First-principles data

1. LiCdBeGaO4 (Pc, No. 7): HSE computed E_gap 3.92 eV
2. Pr3Pt3Sb4 (I-43d, No. 220): HSE (remark: 4f levels left out) computed E_gap 0.00 eV
3. InSb3(PO4)6 (Pc, No. 7): HSE computed E_gap 4.93 eV
4. Li2PbTeO6 (R-3, No. 148): HSE computed E_gap 3.39 eV